Calculations on a vacant magnesium site adjacent to gallium replacing magnesium (Va<sub>Mg</sub>–Ga<sub>Mg</sub>) in rock-salt MgO (charge 0, spin 1/2, about Cs symmetry, nucleus: Mg with 6 O at 2.01 to 2.23 Å, 2.23 Å from the atom with the most spin) with HSE (remark: HSE06, which gave the structure, may spread the hole too far; the isotropic part lacks core polarization) yield an isotropic HFCC of magnesium-25 of 5.53 MHz and an anisotropic ²⁵Mg hyperfine coupling constant b (A∥ = a + 2b) of -0.83 MHz.